Calculated properties

At the vdW-DF2 level, a neutral H interstitial in LaYPd2 [P4/mmm] (32-atom cell, from the pure elements) (remark: doubtful: it includes the strain energy of another functional's geometry) shows a formation enthalpy of 0.09 eV.